Computed values

| Compound | Symmetry | System | Theory | Remark | Result |
|---|---|---|---|---|---|
| SiGe | C2/m | (001) surface, 20.1 Å film, hydrogen-capped | PBEsol | doubtful: the cell's symmetry or starting geometry may have kept it from a lower structure | computed lowest direct band-gap energy E_dir 0.955 eV |
| La2PdO2(101) surface | #139 | 11.3 Å film | HSE06 | doubtful: the gap is so narrow that the bands may be crossed or inverted | computed lowest direct band-gap energy E_dir 0.114 eV |
| InGa3Se3S | #6 | isolated sheet, 2 layers | PBEsol+D3(BJ) | - | computed lowest direct band-gap energy E_dir 1.524 eV |
| ScAlO3 | - | (010) film, about 8 Å thick (on the ordered crystal's own axes) | HISS+SOC | - | computed lowest direct band-gap energy E_dir 5.724 eV |
| CaSb2F12 | #5 | isolated sheet, 1 layer | r²SCAN+D3(BJ) | - | computed lowest direct band-gap energy E_dir 6.066 eV |
| GeTe(110) surface | #83 | 13.8 Å film | HISS | - | computed lowest direct band-gap energy E_dir 0.382 eV |
| K2YO6I(110) surface | #225 | 11.6 Å film | HSE12 | - | computed lowest direct band-gap energy E_dir 3.975 eV |
| YScInN3(010) surface | #59 | 7.1 Å film | HISS | - | computed lowest direct band-gap energy E_dir 3.078 eV |
| hexagonal Na3P | P63/mmc | (10-10) surface, 4.3 Å film | HSEsol | - | computed lowest direct band-gap energy E_dir 0.491 eV |
| Cd5ZnS2Se4(10-10) surface | #157 | 6.3 Å film | r2SCAN | - | computed lowest direct band-gap energy E_dir 2.216 eV |
| Ge3As2P | C2/m | sheet, 1 layer | HSE06+D3(BJ) | - | computed lowest direct band-gap energy E_dir 2.395 eV; hole effective mass (harmonic mean over directions) 1.266 mₑ |
| Ba3MgGe2 | #72 | - | HSE06 | - | computed lowest direct band-gap energy E_dir 0.466 eV; hole effective mass (harmonic mean over directions) 0.452 mₑ |
| CdZn4S2Te3(11-20) surface | #160 | 8.3 Å film | PBEsol+D3(BJ) | - | computed lowest direct band-gap energy E_dir 1.869 eV |
| MgCdSSe(010) surface | #6 | 6.2 Å film | HSE12 | - | computed lowest direct band-gap energy E_dir 3.503 eV |
| Hg3Zn2Se2Te3(010) surface | #8 | 4.3 Å film | HSE06 | - | computed lowest direct band-gap energy E_dir 2.401 eV |
| In5P3Sb2 | C2 | (100) surface, 14.5 Å film | r²SCAN+D3(BJ) | - | computed lowest direct band-gap energy E_dir 1.130 eV |
| RbNaO | P4/nmm | (100) surface, 4.0 Å film | HSE06 | - | computed lowest direct band-gap energy E_dir 1.644 eV |
| YAgS2 | P2/m | (100) surface, 13.0 Å film | HISS | - | computed lowest direct band-gap energy E_dir 3.568 eV |
| WMoS3Se | #8 | isolated sheet, 2 layers | r²SCAN+D3(BJ) | - | computed lowest direct band-gap energy E_dir 1.307 eV |
| Tl4InBr5(110) surface | #87 | 7.3 Å film | vdW-DF2 | - | computed lowest direct band-gap energy E_dir 2.360 eV |
| Sn2Te5(010) surface | #12 | 10.7 Å film | HSE06 | - | computed lowest direct band-gap energy E_dir 0.878 eV |
| wolframite-type GaTaO4(001) surface | #13 | 5.0 Å film | HSE06 | - | computed lowest direct band-gap energy E_dir 4.649 eV |
| Ga5NPAs3 | Imm2 | (010) surface, 7.6 Å film | HSE06 | - | computed lowest direct band-gap energy E_dir 0.859 eV |
| Y4Ga2O(100) surface | #139 | 4.5 Å film | r2SCAN | doubtful: the gap is so narrow that the bands may be crossed or inverted | computed lowest direct band-gap energy E_dir 0.139 eV |
| GaAl3BAs5 | #44 | - | r2SCAN | - | computed lowest direct band-gap energy E_dir 1.046 eV |
| InGaPSb(11-20) surface | #156 | 6.3 Å film | PBEsol | - | computed lowest direct band-gap energy E_dir 0.621 eV |
| W3Mo2S6Se4 | #8 | - | r²SCAN+rVV10 | - | computed lowest direct band-gap energy E_dir 1.712 eV |
| ZrTeSe4 | #12 | isolated sheet, 2 layers | rev-vdW-DF2 | - | computed lowest direct band-gap energy E_dir 0.879 eV |
| AgZn2GaO4(100) surface | #121 | 12.0 Å film | HISS | - | computed lowest direct band-gap energy E_dir 2.636 eV |
| HgTlCl | - | (100) thin film, about 9 Å thick (on the ordered crystal's own axes), with Br for the outermost Cl | HISS | - | computed lowest direct band-gap energy E_dir 2.105 eV |
| CsYbS2 | R-3m | (11-20) surface, 7.9 Å film | r2SCAN | 4f levels left out | computed lowest direct band-gap energy E_dir 2.889 eV |
| HfSn3S5Se3 | #6 | isolated sheet, 1 layer | HSE06+D3 | - | computed lowest direct band-gap energy E_dir 1.706 eV |